Simulation summary

1. rhombohedral ZnInGaO4 (IGZO) (space group R3m, No. 160), vacancy on the O sublattice, ordered configuration, O site (3 Ga, 1 Zn neighbors), charge state q = 0, isotropic average: PBEsol (partly with r2SCAN force constants) + T-matrix and Boltzmann transport (remark: the same calculation in r2SCAN missed its lab check; the real, disordered material conducts heat much less well; a lower structure may have been missed; this charge state may not be the stable one) κ_L at room temperature with 1 × 10¹⁷ defects/cm³ 23.2 W/mK, k_L (300 K, defect conc. 1e18 cm⁻³) 23.2 W/mK, lattice thermal conductivity at room temperature for a defect concentration of 1 × 10¹⁹ cm⁻³ 22.7 W/mK, κ_L at room temperature with 1 × 10²⁰ defects/cm³ 19.7 W/mK, lattice thermal conductivity at room temperature for a defect concentration of 1 × 10²¹ cm⁻³ 12.4 W/mK
2. otherwise H-passivated Si(001)-2×1 surface with non-rebonded SB steps, reaction GeCl2(g) → GeCl2* (addition to dangling bonds; the Ge atom bridges the two sites) at two neighbouring atoms of a step's edge (bare Si and bare Si), in-plane supercell area 4.73 nm²: rev-vdW-DF2//r2SCAN+rVV10 (remark: not checked against measurements; its electronic state is in doubt; one of the step's bonds has already formed) adsorption energy of the reactant before it reacts (negative values mean binding) -1.18 eV
3. an isolated pair of neutral Ar and Mn atoms, lowest electronic state found: scalar-relativistic r2SCAN E(HOMO) at a distance of 3 Å -4.22 eV, E(HOMO) at a distance of 3.25 Å -4.35 eV, E(HOMO) at a distance of 3.5 Å -4.44 eV
4. the gas-phase dissociation SiH3(iPr-amd)⁺ (rearranged) → SiH2(iPr-amd) + H⁺, iPr-amd: N,N'-diisopropylacetamidinato: ωB97M-V//ωB97X-D3(BJ) (remark: not checked against measurements) 0 K dissociation energy 10.04 eV
5. wurtzite GaN with 16.7% Yb on the cation sublattice, relaxed lattice parameters and positions (zero stress), one Ga40Yb8N48 SQS, no configurational averaging: r2SCAN+rVV10 mass density ρ 6.916 g/cm³, effective frequency of polar phonons polarised perpendicular to c 528 cm-1, ω_eff,∥ of the polar phonons (∥ c) 478 cm-1
6. clean (0001) surface of ruthenium, (1-ethyl-1,4-cyclohexadiene)(ethylbenzene)ruthenium adsorbed on a full inhibitor layer of butanethiol (bound by BuSH → C4H9S* + ½ H2; 5.7 per nm²), A = 1.57 nm², P = 10 Pa: transition-state theory on rev-vdW-DF2//r2SCAN+rVV10 (remark: not checked against measurements; with estimated vibrations) log10 θ_mol,eq (fractional, non-reactive) at 250 °C -11.2
7. gas-phase reaction [SiH2]2 → 2 SiH2: ωB97M(2)//PBE0-D3(BJ) (remark: not checked against measurements) dissociation enthalpy at 298 K 244.4 kJ mol⁻¹
8. otherwise H-covered 4H-SiC(000-1) with bilayer steps, reaction CH3* + H* → CH4(g) (recombinative desorption) at an atom of a step's edge and a top atom bonded to it (Si-CH3 and C-H), 2.62 nm² cell: ωB97M-V//r2SCAN+rVV10 (remark: not checked against measurements) net reaction energy to the desorbed, separated products 2.71 eV, ΔE(ads. products), pre-desorption reaction energy 2.49 eV, desorption energy of the gaseous product 0.22 eV
9. pristine iridium (111) substrate, C atom (in C8H13Pt; bonded to H, 2 C and Pt; one of 2 alike) of the adsorbed product of the step Pt(MeCp)Me3 → Pt(MeCp)Me2* + Me*, surface coverage 0.98 nm⁻²: r2SCAN on r2SCAN+rVV10 geometries (remark: the product may have lower forms) Bader atomic charge q(C) in the electronic ground state -0.17 e, Q_Bader of C (final state, incl. core-hole charge) -1.23 e, gain in QTAIM electron population of the adsorbate due to the core hole (exaggerates the charge transfer) 0.90, max–min spread in initial-state C 1s chemical shifts among like atoms 0.32 eV
10. hydroxylated α-Al2O3(0001) with a bridging OH density of 15.3 nm⁻², gain peak (mostly the antisymmetric C-H stretch of CH3 bonded to N) in the infrared difference spectrum (after less before, reacting groups only, field normal to the surface, 20 cm-1 line width) of the step O-H* + SiMe2(NMe2)2 → O-SiMe2(NMe2)* + HNMe2, 1.4 nm² per periodic cell: r2SCAN+rVV10 (remark: not checked against measurements; the product may have lower forms) IR intensity gained per cell (single-line equivalent at equal height) 16 km/mol
11. *MoOBr2 → *MoBr2 + *O on Mo3Si(110) (Si-terminated): RPBE//rev-vdW-DF2 reaction barrier measured from the adsorbed reactant 0.43 eV
12. rhombohedral Bi2Te3 (space group R-3m), C on Bi's site, with the pure elements as reservoirs: HSE06 (remark: not checked against measurements) formation energy with the Fermi level at midgap 4.83 eV, equilibrium charge state for a mid-gap Fermi level 0.00 e, formation energy in the +3 charge state with the Fermi level at the valence band maximum 4.75 eV, formation energy in the +1 charge state with the Fermi level at the valence band maximum 4.80 eV, formation energy in the 0 charge state with the Fermi level at the valence band maximum 4.83 eV, formation energy in the -1 charge state with the Fermi level at the valence band maximum 5.55 eV